First-principles data

Task: estimate the TASK result for near-interface N_O with added F in a-SiO2/a-InGaZnO4 (model 2) (1.5 angstroms inside the InGaZnO4 (amorphous) from interface 1) (remark: one site in one model; one charge is only metastable; the glass itself may hold the carrier; includes a wider rearrangement of the stack; an unsure charge correction; the same calculation in HSE06 missed its lab check).
Answer: trap energy ET − EV for the +3/+2 transition, with respect to the a-InGaZnO4 valence band -0.29 eV